First-principles data

According to optB88-vdW//rev-vdW-DF2, the reaction CHCHC(C(C)(CH))CHCHC* → CHCHCCHCHC* + CHCC* on Ru(10-11) (remark: the same calculation in rev-vdW-DF2 missed its lab check) has an activation barrier from the adsorbed reactant of 0.99 eV.